Computed values

crystal	symmetry	case	method	result
YWN2	Pnma	-	r²SCAN+rVV10	volumetric mass density 10.51 g/cm^3; energy above the convex hull of competing phases -40 meV atom⁻¹; E_coh 6.92 eV atom⁻¹; DOS at the Fermi level 0.06 per eV per atom
tetragonal ErFe2Si2 (001) surface	I4/mmm	-	r2SCAN meta-GGA	electron work function 2.7 eV
monoclinic CuPdTe4 (111) surface	P2/m	-	r²SCAN+rVV10	E_surf 0.5 J/m²
monoclinic Cu2CdSnTe3S	Cm	-	r2SCAN meta-GGA	volumetric mass density 5.79 g/cm^3; energy above the convex hull of competing phases 32 meV atom⁻¹; E_coh 3.04 eV atom⁻¹
triclinic NbSe2Br2	P-1	-	r²SCAN+rVV10	magnetic moment per atom 0.0 Bohr magnetons per atom
cubic LaMn3Ga4O12	Im-3	-	r²SCAN+U	G-modulus 109 GPa; modulus of elasticity 280 GPa
orthorhombic La3Si (101) surface	Pnma	-	DFT (PBEsol)	E_surf 0.9 J/m²
trigonal Mg2Al7 (10-10) surface	P-31m	-	DFT (PBEsol)	electron work function 3.8 eV
hexagonal Ti2Al3C4	P6_3/mmc	-	r2SCAN meta-GGA	bulk modulus 205 GPa
Ni36Ga4B32S	Pm	no spin	r2SCAN meta-GGA	volumetric mass density 7.35 g/cm^3; E_coh 5.40 eV atom⁻¹; DOS at the Fermi level 0.309 per eV per atom
triclinic Tm7TiTa8C16	P-1	-	r2SCAN meta-GGA	G-modulus 183 GPa; modulus of elasticity 435 GPa
hexagonal GdPdAl (11-21) surface	-	-	r2SCAN meta-GGA	E_surf 1.3 J/m²